DFT-PBEsol gives Si substituting for Al in Al4SbAs3 [P-42m] (under +1.5% of biaxial strain in the (001) plane, 12.5% Si) a cell length a of 5.891 angstrom, a c lattice constant of 5.664 angstrom, an average of the 4 shortest interatomic distances from the doping site of 2.504 angstrom and a relative change in volume per atom of -0.625 %.
DFT-PBEsol gives PdNi5Al6 [C2/m] a volume per atom of 12.2 Å3/atom.
HSE03 gives a (110) slab of β-thorium(IV) chloride (slab thickness = 17.9 Å) a computed E_g of 5.04 eV.
DFT-r2SCAN gives ordered CdTe0.5S0.5 [P4/mmm] an average DOS within approximately ±0.4 eV of the Fermi level of 0.153 states/eV per atom and an energy relative to the composition-weighted average of CdTe and CdS in their Fm-3m forms of 98.30 meV per atom.
DFT-PBE predicts that a (001) slab of marcasite-type nickel diantimonide (slab thickness = 9.7 Å) has an E_surf of 0.83 J m-2.
DFT-PBEsol gives a (110) slab of VFeSb [F-43m] (slab thickness = 4.0 Å) (remark: doubtful) a mean nearest-neighbor separation of 2.216 angstrom, a film thickness measured between the outermost atomic centers of 2.664 angstrom and a closest atom–atom distance of 2.050 angstrom.
DFT-PBE predicts that a (101) slab of La2O2Te (lanthanum oxytelluride) [I4/mmm] (slab thickness = 11.8 Å) has a mean nearest-neighbor separation of 2.534 angstrom, a film thickness measured between the outermost atomic centers of 10.14 angstrom and a closest atom–atom distance of 2.243 angstrom.
DFT-PBE gives a (010) slab of orthorhombic barium dichloride [Pnma] (slab thickness = 4.7 Å) an E_vac − E_CBM of 2.12 eV.
SevenNet-0 (machine-learned potential) predicts that ordered In4Se1.25S1.75 [Pm] (remark: doubtful: it relaxed to a cell whose proportions differ from the given one's by over 8%) has a volume per atom of 27.9 Å3/atom.
PBE+D3(BJ) gives a two-dimensional structure of ordered In0.5Ga0.5Se [Pmn21] (2 ML) an E_vac − E_VBM of 5.55 eV.
DFT-PBEsol gives Cs2SnBr2I4 [Imm2] (remark: without LO-TO splitting) a highest optical phonon frequency at Γ of 186 cm^-1.
DFT (LDA) gives a neutral Ge antisite on the S site (Ge_S) in ordered GeS0.25Se0.75 [Pm] (32-site supercell, all Δμ = 0 relative to the elemental phases) (remark: doubtful: it includes the strain energy of another functional's geometry) a formation energy E_f of 2.26 eV.